{"formula": "GeSnO3", "sg": "Pm-3m, no. 221", "xc": "PBE0", "calculated min. direct gap [eV]": 4.229}
{"formula": "Sc2PbZrO6", "sg": "R32, no. 155", "xc": "MACE-MPA-0 (machine-learned potential)", "V/N [Å³/atom]": 13.2}
{"formula": "Li4TeSeO8", "sg": "Amm2, no. 38", "case": "under biaxial strain of +3% in the (001) plane, other dimensions fixed", "xc": "DFT (PBEsol)", "conduction-band effective mass [m₀]": 0.71}
{"formula": "CdZnAsI", "sg": "R3m, no. 160", "xc": "hybrid DFT (HSE06)", "calculated min. direct gap [eV]": 0.524}
{"formula": "In3GaSe3S", "sg": "P3m1", "xc": "DFT-LDA", "V/N [Å³/atom]": 26.1}
{"formula": "K2GeO3", "sg": "C2/c, no. 15", "xc": "mBJ", "conduction-band effective mass [m₀]": 0.78}
{"formula": "Ga7As6Sb", "sg": "R3m", "xc": "GFN1-xTB (tight binding)", "V/N [Å³/atom]": 24.8}
{"formula": "CoCuAl", "sg": "P3m1, no. 156", "xc": "DFT (PBE)", "net magnetic moment μ [Bohr magnetons per atom]": 0.34}
{"formula": "InAlO3", "sg": "R3m, no. 160", "xc": "DFT (PBEsol)", "calculated min. direct gap [eV]": 2.266}
{"formula": "ordered YSc0.5In0.5N2", "sg": "P2/m, no. 10", "xc": "DFT (PBEsol)", "unit-cell parameter a [angstrom]": 5.744, "b lattice parameter [angstrom]": 3.345, "c [angstrom]": 5.818, "volumetric mass density [g/cm^3]": 6.241, "average nearest-neighbor distance ⟨dNN⟩ [angstrom]": 2.329, "lattice parameter β (conventional cell) [degrees]": 110.5}
{"formula": "NbMoN2", "sg": "P-3m1, no. 164", "xc": "DFT (PBEsol)", "density of states N(E) averaged over approximately EF ± 0.2 eV [states/eV per atom]": 0.382, "average Fermi velocity [10⁵ m/s]": 6.200}
{"formula": "MgZn5O6", "sg": "Cm, no. 8", "case": "[001] axis strained uniaxially by +1.2%", "xc": "MACE-MPA-0 (machine-learned potential)", "strain energy Es [meV/atom]": 0.569, "uniaxial stress (tension positive) [GPa]": 1.236}
{"formula": "Al3B3N5Sb", "sg": "P3m1, no. 156", "xc": "rev-vdW-DF2", "density of states N(E) averaged over approximately EF ± 0.4 eV [states/eV per atom]": 0.125}
{"formula": "ordered GaSe0.625S0.375", "sg": "P3m1, no. 156", "xc": "r2SCAN+D3(BJ)", "unit-cell parameter a [angstrom]": 3.689, "c [angstrom]": 31.80, "volumetric mass density [g/cm^3]": 4.647, "average nearest-neighbor distance ⟨dNN⟩ [angstrom]": 2.405, "shortest Se–neighbor distance in the first coordination shell [angstrom]": 2.436, "longest Se–X distance (X = first-shell neighbor) [angstrom]": 2.437}
{"formula": "CsGaOSe", "sg": "Pmm2, no. 25", "xc": "WC", "V/N [Å³/atom]": 25.3}
{"formula": "ordered Mg0.5Zn0.5Se", "sg": "P3m1, no. 156", "xc": "GW (G₀W₀@PBE)", "calculated band gap [eV]": 2.89}
{"formula": "CdZn2S3", "sg": "P3m1, no. 156", "case": "under uniaxial strain of -3.6% in the [1-100] direction, other dimensions fixed", "xc": "DFT (PBE)", "hole effective mass (harmonic mean over directions) [m₀]": 0.506, "strain energy Es [meV/atom]": 9.465, "uniaxial stress (tension positive) [GPa]": -3.687}
{"formula": "Li2Sr6SbAsO12", "sg": "R-3, no. 148", "case": "biaxially strained by -1.6% in the (11-20) plane", "xc": "r2SCAN+SOC", "remark": "doubtful", "hole effective mass (harmonic mean over directions) [m₀]": 2.013}
{"formula": "CaCdBr4", "sg": "P2/m, no. 10", "case": "[001] axis strained uniaxially by -3%", "xc": "PBE+D3(BJ)", "remark": "without LO-TO splitting", "maximum zone-center phonon frequency (no LO-TO splitting) [cm⁻¹]": 223}
{"formula": "β-SiC", "case": "biaxially strained by +1% in the (111) plane", "xc": "DFT (r2SCAN)", "calculated min. direct gap [eV]": 4.978, "observed": "unstrained SiC (cubic, F-43m): smallest direct gap = 6.0 eV (300 K)"}
{"formula": "La2AgZnSb4", "sg": "P-4m2, no. 115", "case": "biaxially strained by -2% in the (001) plane", "xc": "DFT (r2SCAN)", "V/N [Å³/atom]": 26.2}
{"formula": "BiSbSe3", "case": "2D slab, ε_biax = -2% in plane", "xc": "DFT (PBEsol)", "wavenumber of the lowest-lying optical phonon at the Brillouin zone centre (negative if imaginary) [cm⁻¹]": 47.00}
{"formula": "YNb", "sg": "Cm, no. 8", "case": "under uniaxial strain of -3% in the [100] direction, other dimensions fixed", "xc": "DFT (PBE)", "average nearest-neighbor distance ⟨dNN⟩ [angstrom]": 2.872, "shortest Nb–neighbor distance in the first coordination shell [angstrom]": 2.604, "longest Nb–X distance (X = first-shell neighbor) [angstrom]": 3.336}
{"formula": "Al2InGaO6", "sg": "R3", "case": "-1.6% uniaxial strain along [11-20]", "xc": "HSE06@PBE", "calculated min. direct gap [eV]": 4.821}
{"formula": "ordered AlTe0.25Se0.5S0.25", "sg": "P3m1, no. 156", "xc": "HSE06@PBE", "calculated band gap [eV]": 1.18}
{"formula": "ordered GaSe0.25S0.75", "sg": "Pm, no. 6", "xc": "GW (G₀W₀@PBEsol)", "calculated min. direct gap [eV]": 2.802}
{"formula": "CuInSe2", "sg": "P-4m2", "xc": "WC", "wavenumber of the lowest-lying optical phonon at the Brillouin zone centre (negative if imaginary) [cm⁻¹]": 49.36}
{"formula": "Sc2Cd3SnO8", "sg": "Cm", "xc": "DFT (r2SCAN)", "E_form [eV per atom]": -2.20}
{"formula": "Cs2SiF6", "sg": "Fm-3m, no. 225", "case": "under 2.5 GPa pressure", "xc": "DFT (PBEsol)", "unit-cell parameter a [angstrom]": 8.556, "volumetric mass density [g/cm^3]": 4.325, "average nearest-neighbor distance ⟨dNN⟩ [angstrom]": 2.013, "shortest Cs–neighbor distance in the first coordination shell [angstrom]": 3.055, "longest Cs–X distance (X = first-shell neighbor) [angstrom]": 3.055, "volumetric strain [%]": -9.155, "observed": "Cs2SiF6 (K2PtCl6 type (J1_1), Fm-3m) at ambient pressure: a = 8.89 Å"}
{"formula": "AuAg3In3Ga", "sg": "Amm2, no. 38", "xc": "DFT (PBE)", "E_form [eV per atom]": -0.02}
{"formula": "Ta2O5", "sg": "Cmmm", "case": "-1.5% uniaxial strain along [010]", "xc": "DFT (PBEsol)", "longest Ta–X distance (X = first-shell neighbor) [angstrom]": 2.167, "mean transverse strain ε_trans [%]": 0.425}
{"formula": "LaZrBr2", "sg": "R3m, no. 160", "case": "under biaxial strain of +1% in the (0001) plane, other dimensions fixed", "xc": "PBE+D3(BJ)", "average nearest-neighbor distance ⟨dNN⟩ [angstrom]": 2.918, "shortest Zr–neighbor distance in the first coordination shell [angstrom]": 2.793, "longest Zr–X distance (X = first-shell neighbor) [angstrom]": 2.793}